Computed values

TlIn4I2Br3 [Imm2] was studied in GGA-PBEsol, where its calculated density equals 5.267 g/cm³, its average nearest-neighbour interatomic distance equals 3.274 Å, its lattice parameter a equals 4.705 Å, its b lattice parameter equals 6.653 Å, its lattice parameter c equals 23.31 Å and its average distance between I and its 6 nearest neighbours equals 3.375 Å.
Na2LiRhCl6 [R3] was studied in GGA-PBEsol (remark: doubtful), where its hole eff. mass (directional harmonic avg.) equals 3.859 m_e.
cubic NbPtGa [F-43m, no. 216] (uniaxial [001] strain of +2%) was studied in HSE, where its theoretical bandgap equals 0.9 eV.
monoclinic CdAlGeN3 [P2_1, no. 4] was studied in GGA-PBEsol, where its average electron effective mass equals 0.22 m_e.
Within r²SCAN, monoclinic Sr2As2O2TeSe2 [C2/m, no. 12] is found to have a formation enthalpy of -1.5 eV/atom.
Within HSE06+D3(BJ), tetragonal ZrTe [P4/nmm, no. 129] ((001) plane strained biaxially by -2.4%) is found to have a theoretical bandgap of 0.0 eV.
tetragonal Y6Pd2LiZn3 [I4mm, no. 107] was studied in GGA-PBEsol, where its formation enthalpy equals -0.5 eV/atom.
Within mBJ, orthorhombic Cd3BeSeTe3 [Pmm2, no. 25] (with the lattice vectors of Hg3BeSeTe3) is found to have a theoretical bandgap of 1.9 eV.
tetragonal Ca2LaNbO6 [I4/m, no. 87] was studied in r²SCAN, where its calculated density equals 4.676 g/cm³, its average nearest-neighbour interatomic distance equals 2.121 Å, its lattice parameter a equals 5.837 Å, its lattice parameter c equals 8.504 Å and its average distance between Ca and its 8 nearest neighbours equals 2.720 Å.
Within PET-OMAD-S (machine-learned potential), RbBeSb [P-6m2] is found to have a formation enthalpy of -0.2 eV/atom.
tetragonal LiRbK2OI2 [I4mm, no. 107] was studied in GGA-PBEsol, where its V/N equals 33 A^3/atom.
Within rev-vdW-DF2, rock-salt ScS [Fm-3m] (-2.25% uniaxial strain along [001], other dimensions held) is found to have a lowest zone-center optical phonon frequency (negative if imaginary) of 316.6 cm⁻¹.